{"formula": "Dy2Co7B3(0001) surface", "sg": "P6/mmm, #191", "case": "DyCo2-terminated, with 3 Co beneath and, on the other side, terminated by 3 Co, with Dy beneath", "xc": "r²SCAN", "average surface formation energy [J/m2]": 2.15, "mean tensile surface stress averaged over in-plane directions [N/m]": 0.2}